DFT results

amorphous Si70La16Mg14 oxynitride with 61% N / DFT-r2SCAN (remark: a learned potential made the glass) / static dielectric constant: 12.1
amorphous 89SiO2-11SrO (mol%) / DFT-r2SCAN (remark: a learned potential made the glass) / static dielectric constant: 4.76
amorphous 45.2TiO2-41.8GeO2-13La2O3 (mol%) / r2SCAN+rVV10 (remark: a learned potential made the glass) / density: 4.785 g/cm³ / Young's modulus: 88.8 GPa / mean coordination of the cations: 5.60 / mean bond length: 2.082 Å / formation energy: -2.85 eV/atom
amorphous Ge40Sb17Se43 / DFT-HSE06 (remark: a learned potential made the glass) / calculated gap without tail states: 1.51 eV
amorphous 24.2Al2O3-32.3HfO2-23.6SrO-19.9SiO2 (mol%) / r2SCAN with HSE06's shift (remark: a learned potential made the glass) / calculated Tauc gap: 6.11 eV / refractive index at 633 nm: 1.776
amorphous Ge5Si5Te90 / r2SCAN+rVV10 (remark: a learned potential made the glass) / density: 5.451 g/cm³ / Young's modulus: 18.3 GPa / mean coordination: 2.39 / mean bond length: 2.758 Å / formation energy: 0.0972 eV/atom
amorphous Si56N37H7 (2.312 g/cc) / r2SCAN+rVV10 (remark: a learned potential made the glass) / Young's modulus: 130 GPa / mean bond length: 1.957 Å / formation energy: -0.532 eV/atom / pressure: -4.1 GPa
amorphous Si17As11Sb10Te45.9S16.1 / r2SCAN+D3 (remark: a learned potential made the glass) / formation energy: -0.107 eV/atom
amorphous As23Te50Se26.9 / a learned potential / density: 5.128 g/cm³ / number density: 30.17 atoms/nm³ / mean coordination: 2.35
amorphous 67HfO2-33TiO2 (mol%) / DFT-r2SCAN (remark: a learned potential made the glass) / static dielectric constant: 22.3
amorphous Ge30Si16S27Se27 / r2SCAN with HSE06's shift (remark: a learned potential made the glass) / refractive index at 1550 nm: 2.744
amorphous Ti67Nb28N5 / DFT-r2SCAN (remark: a learned potential made the glass) / density: 5.741 g/cm³ / mean coordination: 12.1 / mean bond length: 2.895 Å / formation energy: -0.0383 eV/atom
amorphous 60Nb2O5-40HfO2 (mol%) / r2SCAN+rVV10 (remark: a learned potential made the glass) / density: 5.136 g/cm³ / Young's modulus: 78.2 GPa / mean coordination of the cations: 5.82 / mean bond length: 2.003 Å / formation energy: -3.03 eV/atom
amorphous Al70B25Zr5 oxide / r2SCAN+rVV10 (remark: a learned potential made the glass) / density: 3.090 g/cm³ / Young's modulus: 140 GPa / mean coordination of the cations: 4.36 / mean bond length: 1.763 Å / formation energy: -3.08 eV/atom
amorphous 39.9La2O3-60.1TiO2 (mol%) / DFT-r2SCAN (remark: a learned potential made the glass) / static dielectric constant: 24.3
amorphous 44.3SiO2-42HfO2-13.6Al2O3 (mol%) / DFT-r2SCAN (remark: a learned potential made the glass) / static dielectric constant: 9.16
amorphous In37Sn29Mg18Ga16 oxide / r2SCAN+rVV10 (remark: a learned potential made the glass) / density: 6.016 g/cm³ / Young's modulus: 118 GPa / mean coordination of the cations: 5.45 / mean bond length: 2.074 Å / formation energy: -1.97 eV/atom
amorphous Ge48As5Te47 / r2SCAN+rVV10 (remark: a learned potential made the glass) / density: 5.467 g/cm³ / Young's modulus: 30.2 GPa / mean coordination: 3.04 / mean bond length: 2.681 Å / formation energy: 0.0753 eV/atom
amorphous Ge22Se66S12 / r2SCAN with HSE06's shift (remark: a learned potential made the glass) / refractive index at 1550 nm: 2.385
amorphous Ge36As29Se35 / r2SCAN with HSE06's shift (remark: a learned potential made the glass) / refractive index at 1550 nm: 3.749
amorphous Sb25Ge14Se48.2Te12.8 / a learned potential / density: 4.926 g/cm³ / number density: 31.22 atoms/nm³ / mean coordination: 2.684
amorphous Ge33Se67 / r2SCAN+rVV10 (remark: a learned potential made the glass) / density: 4.083 g/cm³ / Young's modulus: 15.2 GPa / mean coordination: 2.66 / mean bond length: 2.381 Å / formation energy: -0.191 eV/atom
amorphous 84SiO2-16GeO2 (mol%) / r2SCAN+rVV10 (remark: a learned potential made the glass) / density: 2.549 g/cm³ / Young's modulus: 63.6 GPa / mean coordination of the cations: 4.02 / mean bond length: 1.643 Å / formation energy: -2.76 eV/atom
amorphous Zn62In21Sn17 oxide / r2SCAN+rVV10 (remark: a learned potential made the glass) / density: 6.159 g/cm³ / Young's modulus: 107 GPa / mean coordination of the cations: 4.80 / mean bond length: 2.045 Å / formation energy: -1.65 eV/atom
amorphous Al60La29Si11 oxide / r2SCAN+rVV10 (remark: a learned potential made the glass) / density: 4.127 g/cm³ / Young's modulus: 100 GPa / mean coordination of the cations: 5.04 / mean bond length: 2.067 Å / formation energy: -3.38 eV/atom
amorphous Sb20Si17As11Se52 / a learned potential / density: 4.169 g/cm³ / number density: 32.01 atoms/nm³ / mean coordination: 2.706
amorphous Hf51Sc25La24 oxynitride with 8% N / DFT-r2SCAN (remark: a learned potential made the glass) / static dielectric constant: 21.5
amorphous Fe71B15Co14 / DFT-r2SCAN (remark: a learned potential made the glass) / density: 7.589 g/cm³ / mean coordination: 12.3 / mean bond length: 2.495 Å / formation energy: 0.0439 eV/atom
amorphous 63ZnO-20.5Ga2O3-16.4In2O3 (mol%) / r2SCAN+rVV10 (remark: a learned potential made the glass) / density: 5.842 g/cm³ / Young's modulus: 105 GPa / mean coordination of the cations: 4.62 / mean bond length: 2.007 Å / formation energy: -1.76 eV/atom
amorphous Si24Se50Te26 / r2SCAN+rVV10 (remark: a learned potential made the glass) / density: 4.001 g/cm³ / Young's modulus: 12.6 GPa / mean coordination: 2.50 / mean bond length: 2.401 Å / formation energy: -0.237 eV/atom
amorphous Ge32As13Se45S10 / r2SCAN with HSE06's shift (remark: a learned potential made the glass; this method failed a lab check: Tauc gap, between like materials) / calculated Tauc gap: 1.41 eV
amorphous 70.1SiO2-24.7B2O3-5.2K2O (mol%) / r2SCAN+rVV10 (remark: a learned potential made the glass) / density: 2.094 g/cm³ / Young's modulus: 38.9 GPa / mean coordination of the cations: 3.90 / mean bond length: 1.739 Å / formation energy: -2.79 eV/atom